Computed values

Compound; Space group; Method; Remark; ΔE_mix vs. Amm2 WMo and Amm2 WRu [meV/atom]
W3Mo2Ru; Amm2; PBEsol; doubtful: the cell and its end members may not have kept one structure; 92.56